Relaxed structures from a DFT study of these cases:
- a C vacancy with added 3 H near the interface of SiO2 on the polar faces of 4H-SiC
- a C vacancy near the interface of SiO2 on the polar faces of 4H-SiC

They can include metastable forms and reference structures, such as a clean host or a free molecule. Learned potentials proposed many of the starting structures, and made any amorphous part.

A periodic cell (C90H11O63Si120, net moment 1 μB), relaxed in r2SCAN:
284
Lattice="11.0972 0 0 -0.4268 11.089 0 -0.8096 0.6209 25.9901" pbc="T T T"
C 4.063 4.633 0.491
C 4.93 1.632 0.629
C 3.172 7.622 0.61
C 10.851 0.105 0.745
C 7.962 1.036 0.716
C 1.885 2.378 0.739
C 0.972 5.298 0.71
C 6.161 6.859 0.681
C 8.278 9.021 0.685
C 2.317 10.556 0.737
C 10.013 3.047 0.767
C 7.034 3.886 0.757
C 9.184 6.062 0.799
C 0.182 8.284 0.784
C 5.304 9.811 0.764
Si 3.625 2.896 1.215
Si 2.755 5.852 1.152
Si 6.597 2.171 1.325
Si 5.741 5.127 1.276
Si 7.855 7.316 1.337
Si 4.88 8.08 1.313
Si 1.895 8.814 1.322
Si 7.035 10.315 1.25
Si 4.034 11.038 1.34
Si 1.459 0.657 1.358
Si 0.604 3.575 1.363
Si 8.738 4.314 1.372
Si -0.225 6.581 1.419
Si 9.984 9.494 1.361
Si 9.634 1.359 1.475
C 3.619 2.897 3.142
C 2.751 5.843 3.105
C 1.468 0.664 3.239
C 6.598 2.147 3.213
C 0.616 3.605 3.241
C 8.737 4.354 3.245
C 5.731 5.109 3.176
C 7.877 7.315 3.221
C 4.882 8.065 3.196
C 1.903 8.801 3.21
C 10.002 9.517 3.244
C 7.038 10.305 3.172
C 4.036 11.03 3.218
C 9.605 1.382 3.311
C -0.221 6.568 3.274
Si 6.175 0.423 3.834
Si 3.184 1.174 3.83
Si 5.313 3.385 3.817
Si 2.336 4.127 3.794
Si 7.439 5.59 3.841
Si 4.45 6.335 3.806
Si 1.496 7.07 3.835
Si 6.593 8.566 3.822
Si 3.606 9.295 3.837
Si 0.213 1.892 3.904
Si 8.305 2.629 3.867
Si 10.446 4.841 3.877
Si 9.583 7.801 3.876
Si 0.621 10.023 3.864
Si 8.728 10.747 3.883
C 6.175 0.411 5.726
C 3.186 1.169 5.731
C 8.31 2.631 5.745
C 5.317 3.379 5.716
C 2.334 4.134 5.699
C 7.443 5.592 5.736
C 4.456 6.336 5.714
C 1.492 7.073 5.734
C 6.592 8.561 5.725
C 3.607 9.285 5.725
C 0.206 1.895 5.782
C 10.443 4.848 5.759
C 9.586 7.806 5.761
C 0.625 10.029 5.762
C 8.727 10.752 5.767
Si 6.602 2.137 6.335
Si 3.601 2.906 6.332
Si 4.037 11.002 6.336
Si 1.488 0.668 6.392
Si 9.585 1.393 6.377
Si 0.641 3.628 6.37
Si 8.73 4.358 6.365
Si 5.731 5.104 6.352
Si 2.761 5.844 6.368
Si -0.216 6.577 6.365
Si 7.866 7.324 6.358
Si 4.886 8.059 6.358
Si 1.909 8.795 6.377
Si 10.014 9.531 6.392
Si 7.018 10.275 6.386
C 6.602 2.128 8.213
C 3.596 2.911 8.211
C 8.732 4.354 8.246
C 5.728 5.104 8.243
C -0.212 6.584 8.243
C 7.864 7.331 8.236
C 4.036 10.987 8.215
C 1.491 0.674 8.29
C 9.584 1.392 8.254
C 0.649 3.63 8.255
C 2.758 5.844 8.27
C 4.889 8.057 8.257
C 1.911 8.8 8.273
C 10.016 9.538 8.279
C 7.017 10.279 8.284
Si 4.87 1.647 8.716
Si 6.994 3.849 8.84
Si 9.164 6.112 8.83
Si 7.879 0.918 8.915
Si 1.926 2.409 8.918
Si 10.044 3.107 8.851
Si 4.029 4.609 8.913
Si 1.054 5.35 8.909
Si 6.167 6.824 8.89
Si 3.189 7.566 8.914
Si 0.203 8.304 8.901
Si 8.302 9.046 8.905
Si 5.31 9.777 8.914
Si 2.348 10.526 8.908
Si -0.652 11.269 8.91
H 4.68 1.61 10.162
C 10.06 3.097 10.717
C 6.99 3.833 10.696
C 9.166 6.118 10.682
C 7.909 0.917 10.83
C 1.933 2.423 10.839
C 4.015 4.652 10.828
C 1.048 5.351 10.823
C 6.174 6.81 10.791
C 3.19 7.58 10.825
C 0.201 8.301 10.794
C 8.306 9.043 10.802
C 5.322 9.738 10.824
C 2.357 10.536 10.808
C -0.638 11.277 10.805
Si 8.739 4.354 11.118
Si 1.505 0.686 11.424
Si 5.766 5.08 11.402
Si -0.257 6.569 11.406
Si 7.885 7.297 11.397
Si 1.904 8.808 11.431
Si 10.024 9.548 11.405
Si 7.026 10.272 11.446
H 5.479 0.984 11.482
Si 9.613 1.424 11.462
H 4.979 2.506 11.54
Si 0.609 3.633 11.469
Si 2.751 5.87 11.466
Si 4.907 8.034 11.471
Si 6.697 2.171 11.562
Si 3.541 3.018 11.646
Si 4.039 10.886 11.598
C 8.736 4.334 12.846
C 1.488 0.683 13.284
C 5.811 5.072 13.291
C -0.287 6.541 13.309
C 7.9 7.271 13.295
C 1.877 8.801 13.31
C 10.018 9.563 13.277
C 7.02 10.278 13.339
C 9.594 1.453 13.445
C 0.561 3.634 13.425
C 2.772 5.866 13.381
C 4.916 8.046 13.422
C 6.65 2.176 13.484
C 4.013 10.943 13.5
C 3.55 2.958 13.587
Si 7.637 5.439 13.818
Si 8.378 2.886 13.938
Si 10.197 4.804 13.867
Si 4.545 6.294 13.945
Si 1.414 7.082 13.917
Si 9.594 7.82 13.863
Si 0.618 10.05 13.904
Si 8.731 10.779 13.944
Si 6.176 0.412 14.017
Si 3.163 1.148 14.011
Si 0.231 1.878 14.008
Si 5.353 3.418 14.024
Si 6.658 8.522 13.976
Si 2.217 4.219 14.108
Si 3.548 9.194 14.085
C 8.743 4.432 15.175
H 1.254 7.161 15.365
O 9.533 7.952 15.496
O 6.065 0.393 15.632
O 2.952 1.019 15.642
O 4.764 6.163 15.579
O 6.981 8.563 15.612
O 0.66 10.217 15.553
O 8.729 10.521 15.579
O 0.428 1.667 15.672
O 5.537 3.644 15.652
O 1.906 4.531 15.708
O 3.303 8.897 15.691
Si 8.477 9.01 16.148
Si 1.519 0.546 16.251
H 8.733 4.487 16.261
Si 5.161 4.927 16.564
H 10.398 1.779 17.105
Si 2.358 5.137 17.147
Si 6.218 0.738 17.186
O 2.409 6.75 17.17
Si 3.064 8.235 17.163
O 7.443 1.779 17.332
O 3.842 4.558 17.423
O 6.234 5.315 17.703
O 8.732 8.959 17.719
O 4.88 1.456 17.77
O 4.534 8.168 17.82
O 6.071 10.404 17.925
O 1.202 11.512 17.853
O 10.014 1.554 17.965
O 2.09 9.121 18.105
Si 8.598 2.162 18.395
O 1.473 4.568 18.375
O 8.699 3.785 18.526
O 8.935 6.487 18.718
Si 5.561 9.059 18.678
Si 8.376 7.992 18.961
Si 1.464 10.339 18.968
O 6.765 8.064 19.088
Si 4.549 2.212 19.169
O 2.984 2.589 19.306
Si 5.865 5.046 19.298
O 5.474 3.487 19.437
Si 8.69 5.081 19.5
Si 1.871 3.684 19.688
O 0.045 10.026 19.661
O 8.155 1.456 19.784
H 4.813 5.929 19.792
O 4.814 9.537 20.014
O 0.52 2.975 20.236
O 7.22 5.232 20.167
O 2.482 10.689 20.202
O 4.969 1.156 20.311
O 9.036 8.597 20.293
O 9.801 4.869 20.647
Si 4.038 10.765 20.697
Si 10.079 9.702 20.831
O 2.429 4.638 20.905
Si 8.657 1.173 21.287
Si -0.529 3.604 21.314
O 9.246 10.998 21.327
O 9.497 2.488 21.744
O 1.046 6.704 21.748
O -0.234 9.037 22.082
O 7.338 0.931 22.213
Si 1.64 5.254 22.187
O 4.503 10.668 22.247
O 0.393 4.232 22.515
Si 0.19 7.643 22.753
Si 5.616 11.524 23.075
O 9.959 6.801 23.191
O 2.521 5.529 23.516
O 5.225 1.58 23.834
O 1.137 7.917 24.043
O 8.83 4.46 24.085
O 4.09 3.702 24.204
O 2.619 1.579 24.348
O 9.774 2.033 24.307
O 5.082 5.986 24.297
O 3.937 8.177 24.253
O 6.678 8.245 24.258
O 2.389 10.112 24.317
O 8.707 10.375 24.316
O 6.159 10.653 24.309
O -0.001 11.231 24.315
Si 9.587 5.877 24.458
Si 3.677 5.18 24.599
Si 4.067 2.208 24.738
Si 5.324 7.51 24.803
Si 2.443 8.558 24.752
Si 7.318 9.666 24.823
Si 1.499 11.314 24.885
Si 9.634 11.622 24.871
Si 8.801 3.12 25.03
O 7.451 2.135 25.308
O -0.096 5.664 25.27
O 8.545 6.763 25.34
H 0.993 3.011 25.634
H 6.258 4.497 25.652
H -0.65 8.857 25.679
H 4.463 10.441 25.661

A periodic cell (C90H11O63Si120, net moment 1 μB), relaxed in r2SCAN:
284
Lattice="11.0972 0 0 -0.4268 11.089 0 -0.8096 0.6209 25.9901" pbc="T T T"
C 4.064 4.635 0.492
C 4.932 1.634 0.63
C 3.174 7.624 0.612
C 10.853 0.107 0.744
C 7.964 1.038 0.717
C 1.887 2.38 0.74
C 0.974 5.3 0.712
C 6.162 6.862 0.682
C 8.28 9.024 0.686
C 2.319 10.558 0.738
C 10.016 3.049 0.767
C 7.036 3.889 0.757
C 9.186 6.066 0.797
C 0.184 8.286 0.785
C 5.306 9.814 0.765
Si 3.627 2.898 1.216
Si 2.756 5.853 1.154
Si 6.599 2.173 1.326
Si 5.742 5.13 1.276
Si 7.857 7.319 1.337
Si 4.881 8.082 1.315
Si 1.896 8.816 1.323
Si 7.037 10.318 1.251
Si 4.035 11.04 1.341
Si 1.461 0.659 1.359
Si 0.607 3.577 1.365
Si 8.74 4.317 1.37
Si -0.223 6.584 1.419
Si 9.986 9.497 1.361
Si 9.637 1.361 1.475
C 3.622 2.898 3.143
C 2.753 5.843 3.109
C 1.47 0.666 3.24
C 6.6 2.15 3.213
C 0.62 3.607 3.244
C 8.74 4.359 3.242
C 5.733 5.112 3.176
C 7.879 7.318 3.221
C 4.883 8.068 3.198
C 1.905 8.803 3.212
C 10.003 9.519 3.245
C 7.039 10.308 3.172
C 4.037 11.032 3.22
C 9.608 1.384 3.309
C -0.219 6.571 3.274
Si 6.176 0.426 3.835
Si 3.186 1.177 3.833
Si 5.314 3.388 3.817
Si 2.341 4.127 3.8
Si 7.442 5.593 3.841
Si 4.452 6.339 3.809
Si 1.499 7.071 3.837
Si 6.595 8.57 3.823
Si 3.608 9.299 3.839
Si 0.215 1.894 3.905
Si 8.31 2.634 3.861
Si 10.449 4.843 3.876
Si 9.585 7.803 3.877
Si 0.622 10.025 3.865
Si 8.729 10.75 3.883
C 6.175 0.416 5.726
C 3.186 1.171 5.735
C 8.318 2.637 5.735
C 5.319 3.383 5.717
C 2.342 4.13 5.711
C 7.446 5.596 5.735
C 4.458 6.34 5.717
C 1.495 7.072 5.735
C 6.592 8.566 5.727
C 3.607 9.289 5.728
C 0.208 1.896 5.782
C 10.448 4.851 5.757
C 9.587 7.808 5.761
C 0.625 10.03 5.764
C 8.727 10.756 5.768
Si 6.612 2.145 6.321
Si 3.61 2.9 6.348
Si 4.035 11.007 6.34
Si 1.487 0.669 6.395
Si 9.586 1.397 6.376
Si 0.644 3.629 6.372
Si 8.735 4.363 6.361
Si 5.734 5.109 6.353
Si 2.765 5.844 6.372
Si -0.214 6.579 6.365
Si 7.867 7.328 6.358
Si 4.886 8.064 6.362
Si 1.909 8.795 6.378
Si 10.013 9.533 6.393
Si 7.016 10.28 6.386
C 6.622 2.143 8.183
C 3.612 2.896 8.247
C 8.738 4.362 8.24
C 5.73 5.111 8.244
C -0.211 6.584 8.243
C 7.863 7.336 8.237
C 4.028 10.994 8.221
C 1.486 0.673 8.292
C 9.582 1.396 8.253
C 0.652 3.63 8.254
C 2.761 5.841 8.273
C 4.886 8.065 8.263
C 1.907 8.796 8.271
C 10.012 9.54 8.28
C 7.012 10.288 8.285
Si 4.914 1.641 8.723
Si 7.003 3.858 8.833
Si 9.164 6.117 8.829
Si 7.874 0.93 8.908
Si 1.921 2.404 8.925
Si 10.044 3.112 8.851
Si 4.035 4.608 8.919
Si 1.055 5.349 8.91
Si 6.164 6.833 8.892
Si 3.187 7.566 8.916
Si 0.197 8.303 8.901
Si 8.294 9.053 8.906
Si 5.302 9.791 8.916
Si 2.336 10.52 8.912
Si -0.66 11.271 8.91
H 5.112 1.516 10.172
C 10.051 3.104 10.716
C 7.008 3.863 10.691
C 9.161 6.129 10.682
C 7.871 0.939 10.831
C 1.905 2.421 10.837
C 4.025 4.632 10.83
C 1.047 5.35 10.824
C 6.162 6.835 10.793
C 3.184 7.574 10.827
C 0.18 8.294 10.794
C 8.285 9.058 10.803
C 5.293 9.8 10.833
C 2.304 10.492 10.805
C -0.667 11.281 10.805
Si 8.742 4.369 11.121
Si 1.477 0.677 11.419
Si 5.77 5.093 11.401
Si -0.263 6.567 11.406
Si 7.878 7.308 11.398
Si 1.877 8.787 11.431
Si 10.007 9.549 11.405
H 4.083 1.32 11.497
Si 9.591 1.436 11.464
H 5.151 2.516 11.524
Si 0.6 3.631 11.466
Si 2.755 5.856 11.467
Si 4.891 8.061 11.477
Si 7.006 10.296 11.452
Si 6.695 2.222 11.576
Si 3.547 2.972 11.617
Si 3.962 10.901 11.607
C 8.742 4.335 12.851
C 1.489 0.679 13.281
C 5.817 5.073 13.291
C -0.286 6.54 13.309
C 7.9 7.274 13.296
C 1.874 8.792 13.312
C 10.016 9.563 13.277
C 7.02 10.28 13.342
C 9.595 1.454 13.445
C 0.566 3.631 13.424
C 2.777 5.859 13.379
C 4.915 8.047 13.424
C 6.666 2.178 13.499
C 4.013 10.933 13.507
C 3.569 2.94 13.56
Si 7.643 5.442 13.82
Si 8.386 2.889 13.949
Si 10.203 4.805 13.87
Si 4.55 6.292 13.944
Si 1.415 7.074 13.919
Si 9.595 7.82 13.864
Si 0.618 10.046 13.904
Si 8.731 10.78 13.946
Si 6.176 0.413 14.014
Si 3.164 1.141 14.013
Si 0.233 1.876 14.006
Si 5.36 3.415 14.021
Si 6.659 8.525 13.978
Si 2.232 4.207 14.094
Si 3.548 9.188 14.09
C 8.754 4.439 15.181
H 1.256 7.141 15.367
O 9.534 7.953 15.497
O 6.061 0.391 15.631
O 2.948 1.025 15.643
O 5.529 3.643 15.65
O 4.768 6.164 15.579
O 6.982 8.565 15.613
O 0.662 10.214 15.553
O 8.73 10.522 15.58
O 0.424 1.663 15.67
O 1.939 4.508 15.701
O 3.301 8.891 15.695
Si 8.479 9.011 16.15
Si 1.516 0.545 16.252
H 8.746 4.497 16.267
Si 5.166 4.929 16.564
H 10.394 1.772 17.103
Si 2.367 5.127 17.143
Si 6.217 0.735 17.184
O 2.407 6.741 17.166
Si 3.062 8.227 17.165
O 7.442 1.776 17.332
O 3.853 4.563 17.434
O 6.244 5.312 17.701
O 8.734 8.959 17.72
O 4.879 1.452 17.77
O 4.532 8.162 17.824
O 6.069 10.4 17.923
O 1.203 11.507 17.852
O 10.013 1.548 17.964
O 2.086 9.112 18.107
Si 8.598 2.159 18.395
O 1.474 4.556 18.364
O 8.702 3.782 18.526
O 8.938 6.485 18.717
Si 5.561 9.055 18.677
Si 8.377 7.99 18.96
Si 1.465 10.335 18.968
O 6.767 8.061 19.086
Si 4.553 2.21 19.169
O 2.988 2.587 19.308
Si 5.87 5.043 19.296
O 5.481 3.483 19.435
Si 8.693 5.079 19.499
Si 1.872 3.681 19.684
O 0.046 10.024 19.662
O 8.154 1.455 19.785
H 4.818 5.925 19.789
O 4.817 9.534 20.016
O 0.522 2.972 20.234
O 7.224 5.229 20.167
O 2.485 10.685 20.2
O 4.971 1.153 20.311
O 9.036 8.595 20.293
O 9.805 4.868 20.645
Si 4.041 10.762 20.697
Si 10.079 9.701 20.831
O 2.428 4.64 20.898
Si 8.658 1.173 21.288
Si -0.526 3.603 21.313
O 9.246 10.996 21.327
O 9.499 2.487 21.743
O 1.049 6.705 21.747
O -0.233 9.037 22.083
O 7.339 0.931 22.214
Si 1.642 5.255 22.183
O 4.505 10.667 22.247
O 0.397 4.231 22.512
Si 0.192 7.643 22.753
Si 5.616 11.524 23.075
O 9.962 6.801 23.191
O 2.525 5.529 23.512
O 5.225 1.581 23.834
O 1.14 7.917 24.043
O 8.832 4.462 24.086
O 4.093 3.704 24.206
O 2.62 1.582 24.349
O 9.776 2.035 24.307
O 5.083 5.988 24.297
O 3.938 8.179 24.254
O 6.68 8.248 24.259
O 2.39 10.114 24.318
O 8.709 10.377 24.316
O 6.16 10.655 24.311
O 0.001 11.233 24.315
Si 9.59 5.879 24.458
Si 3.678 5.181 24.598
Si 4.069 2.21 24.739
Si 5.325 7.512 24.804
Si 2.444 8.559 24.753
Si 7.319 9.669 24.824
Si 1.5 11.316 24.886
Si 9.636 11.625 24.871
Si 8.803 3.123 25.03
O 7.453 2.138 25.308
O -0.094 5.665 25.272
O 8.549 6.769 25.339
H 0.995 3.013 25.635
H 6.258 4.5 25.652
H -0.648 8.86 25.68
H 4.463 10.443 25.663

A periodic cell (C90H11O63Si120, net moment 1 μB), relaxed in r2SCAN:
284
Lattice="11.0972 0 0 -0.4268 11.089 0 -0.8096 0.6209 25.9901" pbc="T T T"
C 4.064 4.635 0.492
C 4.932 1.634 0.631
C 3.174 7.623 0.612
C 10.854 0.107 0.745
C 7.964 1.038 0.717
C 1.888 2.38 0.741
C 0.974 5.3 0.713
C 6.163 6.862 0.682
C 8.28 9.023 0.686
C 2.32 10.557 0.739
C 10.016 3.049 0.768
C 7.036 3.888 0.757
C 9.186 6.065 0.798
C 0.185 8.286 0.785
C 5.306 9.813 0.765
Si 3.627 2.897 1.216
Si 2.757 5.853 1.155
Si 6.599 2.173 1.326
Si 5.743 5.129 1.276
Si 7.857 7.319 1.337
Si 4.882 8.082 1.315
Si 1.897 8.816 1.324
Si 7.037 10.318 1.251
Si 4.035 11.04 1.341
Si 1.461 0.658 1.36
Si 0.608 3.576 1.366
Si 8.741 4.317 1.37
Si -0.223 6.583 1.42
Si 9.986 9.496 1.362
Si 9.638 1.361 1.475
C 3.622 2.898 3.143
C 2.754 5.843 3.11
C 1.471 0.666 3.241
C 6.6 2.15 3.213
C 0.621 3.607 3.244
C 8.741 4.358 3.242
C 5.733 5.112 3.177
C 7.879 7.318 3.221
C 4.883 8.068 3.198
C 1.905 8.803 3.212
C 10.003 9.519 3.245
C 7.039 10.308 3.172
C 4.037 11.032 3.22
C 9.609 1.384 3.309
C -0.219 6.571 3.274
Si 6.176 0.425 3.835
Si 3.186 1.176 3.833
Si 5.314 3.388 3.818
Si 2.341 4.127 3.801
Si 7.442 5.593 3.841
Si 4.452 6.338 3.809
Si 1.499 7.071 3.837
Si 6.595 8.569 3.823
Si 3.608 9.298 3.84
Si 0.215 1.893 3.905
Si 8.31 2.633 3.862
Si 10.449 4.843 3.876
Si 9.585 7.803 3.877
Si 0.622 10.025 3.866
Si 8.73 10.749 3.884
C 6.175 0.415 5.726
C 3.186 1.171 5.735
C 8.319 2.636 5.735
C 5.319 3.382 5.717
C 2.342 4.13 5.711
C 7.446 5.595 5.736
C 4.458 6.34 5.718
C 1.495 7.072 5.735
C 6.593 8.565 5.727
C 3.607 9.289 5.729
C 0.208 1.896 5.782
C 10.449 4.85 5.757
C 9.587 7.808 5.762
C 0.625 10.029 5.764
C 8.727 10.756 5.768
Si 6.613 2.145 6.322
Si 3.611 2.899 6.349
Si 4.035 11.007 6.34
Si 1.488 0.668 6.395
Si 9.586 1.397 6.376
Si 0.644 3.629 6.372
Si 8.736 4.362 6.361
Si 5.734 5.109 6.353
Si 2.765 5.844 6.372
Si -0.213 6.578 6.365
Si 7.867 7.328 6.358
Si 4.887 8.064 6.362
Si 1.909 8.795 6.378
Si 10.013 9.533 6.393
Si 7.017 10.28 6.386
C 6.623 2.143 8.183
C 3.613 2.895 8.247
C 8.739 4.361 8.24
C 5.731 5.11 8.244
C -0.211 6.584 8.243
C 7.863 7.336 8.237
C 4.028 10.994 8.222
C 1.486 0.672 8.292
C 9.583 1.396 8.254
C 0.652 3.629 8.254
C 2.762 5.841 8.273
C 4.887 8.065 8.263
C 1.908 8.795 8.271
C 10.012 9.54 8.28
C 7.012 10.287 8.285
Si 4.915 1.641 8.724
Si 7.003 3.858 8.833
Si 9.164 6.117 8.829
Si 7.874 0.93 8.908
Si 1.921 2.404 8.926
Si 10.045 3.112 8.851
Si 4.036 4.608 8.919
Si 1.055 5.349 8.91
Si 6.164 6.833 8.892
Si 3.187 7.566 8.916
Si 0.197 8.303 8.901
Si 8.295 9.053 8.906
Si 5.302 9.791 8.916
Si 2.336 10.519 8.912
Si -0.66 11.271 8.91
H 5.113 1.517 10.174
C 10.05 3.104 10.716
C 7.009 3.863 10.691
C 9.161 6.129 10.682
C 7.871 0.939 10.831
C 1.905 2.421 10.837
C 4.025 4.631 10.83
C 1.047 5.35 10.824
C 6.162 6.835 10.793
C 3.184 7.574 10.827
C 0.18 8.294 10.794
C 8.285 9.058 10.803
C 5.293 9.8 10.833
C 2.304 10.492 10.806
C -0.667 11.281 10.805
Si 8.743 4.369 11.122
Si 1.477 0.676 11.419
Si 5.77 5.093 11.401
Si -0.263 6.567 11.406
Si 7.878 7.308 11.398
Si 1.877 8.786 11.431
Si 10.007 9.549 11.405
H 4.082 1.32 11.496
Si 9.591 1.436 11.464
H 5.152 2.515 11.526
Si 0.6 3.631 11.466
Si 2.755 5.856 11.467
Si 4.892 8.061 11.477
Si 7.006 10.297 11.452
Si 6.696 2.222 11.575
Si 3.547 2.972 11.616
Si 3.961 10.901 11.607
C 8.742 4.336 12.851
C 1.489 0.679 13.281
C 5.817 5.073 13.291
C -0.286 6.541 13.31
C 7.9 7.274 13.296
C 1.874 8.793 13.313
C 10.016 9.563 13.277
C 7.02 10.281 13.342
C 9.595 1.455 13.445
C 0.566 3.631 13.424
C 2.777 5.859 13.379
C 4.915 8.047 13.424
C 6.667 2.179 13.498
C 4.013 10.934 13.507
C 3.569 2.94 13.56
Si 7.644 5.442 13.821
Si 8.387 2.889 13.948
Si 10.203 4.806 13.871
Si 4.55 6.292 13.944
Si 1.416 7.074 13.919
Si 9.595 7.821 13.864
Si 0.618 10.046 13.904
Si 8.731 10.781 13.946
Si 6.176 0.414 14.014
Si 3.164 1.141 14.013
Si 0.233 1.876 14.006
Si 5.36 3.416 14.021
Si 6.659 8.525 13.978
Si 2.232 4.207 14.094
Si 3.548 9.189 14.09
C 8.755 4.439 15.181
H 1.256 7.141 15.367
O 9.534 7.953 15.497
O 6.063 0.391 15.631
O 2.948 1.025 15.643
O 5.53 3.644 15.65
O 4.768 6.164 15.579
O 6.982 8.565 15.613
O 0.662 10.215 15.553
O 8.73 10.522 15.58
O 0.425 1.664 15.67
O 1.939 4.509 15.7
O 3.301 8.892 15.695
Si 8.479 9.011 16.15
Si 1.516 0.545 16.252
H 8.747 4.496 16.267
Si 5.167 4.929 16.564
H 10.395 1.775 17.105
Si 2.368 5.128 17.142
Si 6.217 0.736 17.183
O 2.408 6.742 17.166
Si 3.062 8.228 17.165
O 7.443 1.776 17.332
O 3.853 4.563 17.434
O 6.245 5.312 17.7
O 8.734 8.96 17.72
O 4.88 1.455 17.768
O 4.532 8.162 17.823
O 6.067 10.402 17.924
O 1.203 11.508 17.853
O 10.014 1.549 17.966
O 2.088 9.113 18.108
Si 8.598 2.16 18.395
O 1.475 4.556 18.364
O 8.702 3.783 18.526
O 8.938 6.487 18.717
Si 5.561 9.056 18.678
Si 8.377 7.991 18.961
Si 1.466 10.335 18.969
O 6.767 8.062 19.087
Si 4.554 2.211 19.169
O 2.989 2.587 19.308
Si 5.871 5.044 19.295
O 5.481 3.484 19.436
Si 8.693 5.08 19.499
Si 1.873 3.682 19.684
O 0.047 10.024 19.662
O 8.154 1.456 19.785
H 4.819 5.927 19.788
O 4.816 9.533 20.016
O 0.523 2.973 20.234
O 7.225 5.23 20.167
O 2.485 10.686 20.201
O 4.973 1.153 20.309
O 9.036 8.596 20.293
O 9.806 4.868 20.645
Si 4.041 10.763 20.697
Si 10.079 9.702 20.832
O 2.428 4.641 20.898
Si 8.658 1.174 21.288
Si -0.525 3.603 21.313
O 9.247 10.997 21.327
O 9.5 2.488 21.743
O 1.05 6.706 21.748
O -0.233 9.037 22.084
O 7.339 0.932 22.214
Si 1.643 5.255 22.183
O 4.505 10.668 22.247
O 0.398 4.231 22.512
Si 0.193 7.644 22.753
Si 5.617 11.525 23.075
O 9.963 6.8 23.191
O 2.525 5.529 23.512
O 5.226 1.581 23.835
O 1.14 7.917 24.044
O 8.833 4.462 24.086
O 4.093 3.703 24.206
O 2.621 1.581 24.349
O 9.777 2.035 24.308
O 5.084 5.987 24.298
O 3.938 8.178 24.254
O 6.68 8.247 24.26
O 2.391 10.114 24.319
O 8.709 10.377 24.317
O 6.16 10.654 24.31
O 0.001 11.232 24.315
Si 9.591 5.879 24.459
Si 3.679 5.181 24.599
Si 4.069 2.209 24.74
Si 5.325 7.512 24.804
Si 2.445 8.559 24.754
Si 7.32 9.668 24.824
Si 1.501 11.316 24.887
Si 9.636 11.624 24.872
Si 8.804 3.122 25.031
O 7.454 2.137 25.308
O -0.093 5.665 25.272
O 8.55 6.768 25.339
H 0.996 3.013 25.635
H 6.259 4.499 25.653
H -0.647 8.86 25.68
H 4.464 10.443 25.663
